Simulation summary

According to hybrid DFT (HSE06), the (10-10) surface of ThNiAl (P-62m) (12.0 Å film) (remark: doubtful: it includes the strain energy of another functional's geometry) has a surface formation energy of 1.60 J m-2.

At the r²SCAN+D3(BJ) level, Sr$_2$CuP$_2$O$_8$ (C2/m) (remark: not the ground state) shows a largest on-site spin moment of 0.700 μ_B.

At the PET-OMat-S (machine-learned potential) level, Fe$_4$PdNi$_7$ (Cmmm) shows an aggregate shear-wave velocity V$_S$ of 2.796 km s⁻¹ and a Debye temperature from elastic wave velocities of 412.8 K.

At the r²SCAN+SOC level, La$_2$Zn$_2$CdGa$_2$ (C2/m) (remark: doubtful: it includes the strain energy of another functional's geometry) shows a La$_2$Zn$_3$Ga$_2$–La$_2$Cd$_3$Ga$_2$ mixing energy (C2/m endmembers as reference) of -26.07 meV atom⁻¹.

At the MS-PBEl level, the (1 1 0) surface of Ba$_8$Au$_2$P (C2/m) (15.9 Å film) shows an electronic DOS in a window of about ±0.2 eV centered on the Fermi energy of 1.039 states/eV per atom.

At the DFT-PBEsol level, a neutral Ge vacancy (site 3 of 5) in Si8CGe7 (Pmm2) (32-atom cell) shows an electronic DOS in a window of about ±0.4 eV centered on the Fermi energy of 0.212 states/eV per atom.

According to DFT-PBEsol, the (110) surface of TaRhAl2 (P4/mmm) (8.3 Å film) has a workfunction of 4.45 eV.

At the hybrid DFT (HSE06) level, Mg$_6$Y$_3$ScCo$_4$ (Cm) shows a formation energy per atom of 0.04 eV per atom.

According to vdW-DF-cx, neutral fluorine at an interstitial site ($\mathrm{F_{i}}$) in MgV$_2$ZrO$_6$ (R3) (40-atom cell) has a net spin magnetisation per cell of 15 μ_B and a largest on-site spin moment of 1.759 μ_B.

According to vdW-DF-cx, Zr$_6$Al$_2$InN$_3$ (Cmcm) (remark: doubtful: it includes the strain energy of another functional's geometry) has a Zr$_2$InN–Zr$_2$AlN mixing energy (P63/mmc endmembers as reference) of 5.356 meV atom⁻¹.

According to optPBE-vdW, substitutional tungsten on the hafnium site (WHf) (next to 6 C) in HfZrCN (P3m1) (1 in 8) (remark: doubtful: it includes the strain energy of another functional's geometry) has a substitution energy E$_{sub}$ of 1.56 eV.

According to r²SCAN+rVV10, a neutral nickel antisite on the hafnium site (NiHf) in Hf$_3$Rh$_3$Ni$_2$B (P$\bar{6}$2m) (27-atom cell, from the pure elements) has an energy of formation of 2.43 eV.

According to PET-OMAD-S (machine-learned potential), Y$_5$N (R$\bar{3}$m) has a volume per atom of 25.4 Å³/atom.

At the vdW-DF3-opt2 level, spinel ZnGa2O4 (Fd-3m) shows a calculated largest energy gap near the Fermi level of 2.507 eV and a calculated ε(lowest unoccupied) − ε(highest occupied) of 2.507 eV.

At the DFT-PBEsol level, substitutional cadmium on the aluminum site (CdAl) (site 1 of 3) in TiRu$_6$Al$_5$ (C2/m) (1 in 15) shows a substitution energy E$_{sub}$ of 2.85 eV.

At the hybrid DFT (HSE06) level, MgZrAl (P$\bar{6}$2m) shows a calculated bandgap of 0.00 eV.

According to DFT (r2SCAN), substitutional cadmium on the gallium site (CdGa) in GaSn$_2$Sb (I$\bar{4}$2d) (1 in 8) has a substitution energy E$_{sub}$ of 0.71 eV.

According to DFT (r2SCAN), a neutral vacant lead site (VPb) (site 1 of 3) in Pb$_3$Sn$_3$Se$_2$Te$_4$ (Cm) (36-atom cell, from the pure elements) (remark: doubtful) has an energy of formation of 1.24 eV.

At the DFT (r2SCAN) level, a neutral nickel antisite on the manganese site (NiMn) in MnNi$_6$Zn (P4/mmm) (32-atom cell) shows an average nearest-neighbor outward relaxation at the defect site of -0.035 Å and a largest displacement of a host atom of 0.040 Å.

According to vdW-DF3-opt2, the (010) surface of CaP4 (P21/c) (5.2 Å film) (remark: doubtful: it includes the strain energy of another functional's geometry) has a surface formation energy of 0.82 J m-2.

According to hybrid DFT (HSE06), the (11$\bar{2}$0) surface of Hf$_4$InGaN$_2$ (P$\bar{6}$m2) (6.4 Å film) has a calculated bandgap of 0.00 eV.

According to DFT (r2SCAN), a neutral Sn interstitial in NiSn2 (Fm-3m) (24-atom cell) has a largest displacement of a host atom of 2.153 Å.

At the DFT (r2SCAN) level, substitutional scandium on the tantalum site (ScTa) in cubic double perovskite strontium aluminum tantalate (1 in 4) (remark: doubtful) shows a net spin magnetisation per cell of 1.998 μ_B.

According to DD-PBE0, CsCoC$_4$O$_4$ (I$\bar{4}$) has a calculated largest energy gap near the Fermi level of 6.988 eV and a calculated ε(lowest unoccupied) − ε(highest occupied) of 6.988 eV.